DFT results

According to r2SCAN+rVV10, La2Ge2I (P63/mmc) has a magnetic moment of 0.00 μB/atom.
According to r2SCAN, K$_2$SeO$_3$ (P$\bar{3}$) has a magnetic moment of 0.00 μB/atom.
According to r2SCAN, CN (Pnnm) has a magnetic moment of 0.00 μB/atom.
According to r2SCAN, Ca2Ga2O5 (Ima2) has a magnetic moment of 0.00 μB/atom.
At the HSE06 level, HgBaSbH (P3m1) shows a magnetic moment of 0.00 μB/atom.
At the r2SCAN level, TiMgSr$_3$N$_4$ (Pnna) shows a magnetic moment of 0.00 μB/atom.
According to r2SCAN, Zn7Al (Fm-3m) has a magnetic moment of 0.00 μB/atom.
According to r2SCAN, Be$_2$LaN$_2$ (P4/mbm) has a magnetic moment of 0.00 μB/atom.
At the r2SCAN level, Li2GeI4 (P-3m1) shows a magnetic moment of 0.00 μB/atom.
At the HSE06+D3 level, Na$_3$N$_2$H$_4$Br (P$\bar{1}$) shows a magnetic moment of 0.00 μB/atom.
According to r2SCAN+rVV10, Lu$_2$CBr$_2$ (R$\bar{3}$m) has a magnetic moment of 0.00 μB/atom.
According to r2SCAN, MoTaKO$_6$ (Cmm2) has a magnetic moment of 0.00 μB/atom.